Computed values

crystal; case; functional; remark; initial-state Zn 1s core-level binding energy shift relative to the Zn average in the defect-free film [eV]; initial-state chemical shift of the Zn 1s XPS binding energy from the same atom's defect-free value [eV]
a-InGaZnO4 (cooling rate 270 K/ps); "Zn atom (bonded to 4 O and 1 H; to 4 O without the defect; 1.72 Å from the defect) at an O vacancy holding two H (charge +2; as one H on metal and a hydroxyl; the missing O was bonded to 3 Zn; nearest metals Zn at 1.8 Å, Zn at 2.2 Å, Zn at 2.5 Å, Zn at 3.2 Å and In at 3.7 Å)"; r²SCAN; "not checked against measurements; a learned potential made the glass; without the cell's charged background, about 0.2 eV higher per unit of positive charge; with the core hole its sign may differ"; 0.48; 0.53